Calculated properties

Formula, Space group, Functional, Effective hole mass along the crystallographic c axis [m₀], m_h* (∥ b) [m₀], m_h* (∥ a) [m₀]
orthorhombic ZrDy2S5, "Pnma, orthorhombic", r²SCAN, 0.51, 0.80, 0.94